formula	space group	case	theory	result
InGaTe3	Cmc21	-	rev-vdW-DF2	strong-absorption edge at α = 10 × 10⁴ cm⁻¹ 1.359 eV; optical reflectance for 589 nm light 45.04 %; n(589 nm) 4.259; imaginary refractive index (589 nm) 1.827; n(193 nm) 1.044
AgH4WNS4	I-4, #82	As dopant on a N site (As_N), 1/4 substitution	rev-vdW-DF2	strong-absorption edge at α = 10 × 10⁴ cm⁻¹ 1.956 eV; optical reflectance for 589 nm light 33.75 %; n(589 nm) 3.464; imaginary refractive index (589 nm) 0.994; n(193 nm) 1.787; imaginary refractive index (193 nm) 1.403
NaAg3Al2B2S8	C2	-	EV93	strong-absorption edge at α = 10 × 10⁴ cm⁻¹ 3.450 eV; optical reflectance for 589 nm light 19.50 %; n(589 nm) 2.582; imaginary refractive index (589 nm) 0.000; n(193 nm) 2.365; imaginary refractive index (193 nm) 1.480
Nb2Sr3O8	R-3m, #166	-	DD-RSH-CAM	strong-absorption edge at α = 10 × 10⁴ cm⁻¹ 7.943 eV; optical reflectance for 589 nm light 8.432 %; n(589 nm) 1.818; imaginary refractive index (589 nm) 0.000; n(193 nm) 2.108; imaginary refractive index (193 nm) 0.000